DFT results

Within PBEsol+DMFT, CoFe (R-3m) is found to have a largest paramagnetic-state d-shell local moment at long times of 2.318 Bohr magnetons and a largest unscreened (instantaneous) d-shell local moment of 2.620 Bohr magnetons.